CuAlSi2As4 (space group Pc, no. 7) / HSE / lattice contribution to the a-axis thermal conductivity at 300 K (HSE06 + BTE) 22.36 W/(m·K) / lattice thermal conductivity along the b axis at 300 K from the Boltzmann transport equation with HSE06 20.97 W/(m·K) / c-axis κl at T = 300 K obtained by solving the BTE at the HSE06 level 20.47 W/(m·K) / Λ at κ_cum/κL = 0.5 (HSE06 phonon BTE, 300 K) 385.7 nm / κL,avg (300 K, isotopically pure, BTE, HSE06) 21.44 W/(m·K) / four-phonon scattering fraction for heat-carrying phonons at 300 K (BTE, HSE06) 11.1 %
PrVO4 (praseodymium vanadate) (space group I4_1/amd, no. 141) / HSE / lattice contribution to the a-axis thermal conductivity at 300 K (HSE06 + BTE) 7.88 W/(m·K) / lattice thermal conductivity along the b axis at 300 K from the Boltzmann transport equation with HSE06 7.88 W/(m·K) / c-axis κl at T = 300 K obtained by solving the BTE at the HSE06 level 10.51 W/(m·K) / Λ at κ_cum/κL = 0.5 (HSE06 phonon BTE, 300 K) 42.6 nm / κL,avg (300 K, isotopically pure, BTE, HSE06) 8.76 W/(m·K) / four-phonon scattering fraction for heat-carrying phonons at 300 K (BTE, HSE06) 7.3 %
Al2Ge2O7 (space group P-1, no. 2) / HSE / lattice contribution to the a-axis thermal conductivity at 300 K (HSE06 + BTE) 14.18 W/(m·K) / lattice thermal conductivity along the b axis at 300 K from the Boltzmann transport equation with HSE06 12.96 W/(m·K) / c-axis κl at T = 300 K obtained by solving the BTE at the HSE06 level 12.35 W/(m·K) / Λ at κ_cum/κL = 0.5 (HSE06 phonon BTE, 300 K) 57.1 nm / κL,avg (300 K, isotopically pure, BTE, HSE06) 13.67 W/(m·K) / four-phonon scattering fraction for heat-carrying phonons at 300 K (BTE, HSE06) 2.5 %